* monolayer SnS2 on a polar monolayer of α-In2Se3-type In2Te3, 2×2 on √3×√3 cells, rotated by 30°, the polar layer strained to fit, the polar layer's dipole towards SnS2, which lies on its fourfold side: r²SCAN+rVV10 (remark: not checked against measurements; rough, as the gap is nearly or fully closed) VBM energy difference ΔE$_{VBM}$ (SnS$_{2}$ minus polar layer) -1.949 eV, valence-band maximum (VBM) energy of SnS$_{2}$ aligned to the vacuum beneath the polar layer -7.541 eV, CBO (SnS$_{2}$ CBM minus polar-layer CBM) -0.910 eV, conduction band minimum of SnS$_{2}$ relative to the vacuum level below the polar layer -5.646 eV
* WSe$_{2}$/CuBiP$_{2}$Se$_{6}$ heterostructure (monolayer on polar monolayer), 2×2 stacked on 1×1, lattice mismatch accommodated by straining the polar layer, polarized away from WSe$_{2}$ with its Cu on the far side: rev-vdW-DF2 (remark: not checked against measurements) VBM energy difference ΔE$_{VBM}$ (WSe$_{2}$ minus polar layer) 0.666 eV, valence-band maximum (VBM) energy of WSe$_{2}$ aligned to the vacuum beneath the polar layer -5.028 eV
* 1L H-MoTe$_{2}$ on polar 1L CuBiP$_{2}$S$_{6}$, √3×√3 on 1×1 cells, rotated by 30°, the polar layer strained to fit, the polar layer's dipole towards H-MoTe2, which lies on its side with the Cu: r²SCAN+rVV10 (remark: not checked against measurements) valence band offset (H-MoTe2's edge minus the polar layer's) 0.891 eV, valence band edge of H-MoTe2 relative to the vacuum below the polar layer -5.419 eV, conduction band edge of H-MoTe2 relative to the vacuum below the polar layer -4.228 eV
* 1L H-MoTe$_{2}$ on polar 1L CuGaP$_{2}$Se$_{6}$, √3×√3 on 1×1 cells, rotated by 30°, the polar layer strained to fit, the polar layer's dipole away from H-MoTe2, which lies on its side without the Cu: HSE06 on r²SCAN+rVV10 geometries (remark: not checked against measurements; the polarity is only the starting one, as the polar layer doesn't keep both) valence band offset (H-MoTe2's edge minus the polar layer's) 0.326 eV, valence band edge of H-MoTe2 relative to the vacuum below the polar layer -5.179 eV, conduction band offset (H-MoTe2's edge minus the polar layer's) 0.261 eV, conduction band edge of H-MoTe2 relative to the vacuum below the polar layer -3.637 eV